r2SCAN+rVV10 gives Rb2KBiBr6 [P21/c] an electron occupation of the 4p subshell per rubidium atom of 6.0, an occupied Rb 4p band centre relative to the VBM of -9.11 eV, an electron occupation of the 3p subshell per potassium atom of 6.0, an occupied K 3p band centre relative to the VBM of -11.90 eV, an electron occupation of the 6s subshell per bismuth atom of 2.0 and an occupied Bi 6s band centre relative to the VBM of -9.05 eV.
r2SCAN+rVV10 predicts that Bi3 La1 Se6 [P2₁/m] has an electron occupation of the 4p subshell per selenium atom of 4.6 and an occupied Se 4p band centre relative to the VBM of -2.21 eV.
r²SCAN predicts that Ba7 Na3 Pt2 [Cmmm] has an electron occupation of the 5p subshell per barium atom of 6.0, a DOS-weighted average of E − E_F over occupied Ba 5p states of -14.55 eV, an electron occupation of the 5d subshell per platinum atom of 9.5 and a DOS-weighted average of E − E_F over occupied Pt 5d states of -3.15 eV.
r2SCAN+U predicts that O5 Sr2 Ti2 [Pbam] has an electron occupation of the 3d subshell per titanium atom of 2.2, a DOS-weighted average of E − E_F over occupied Ti 3d states of -4.64 eV, an electron occupation of the 2p subshell per oxygen atom of 5.1 and a DOS-weighted average of E − E_F over occupied O 2p states of -5.42 eV.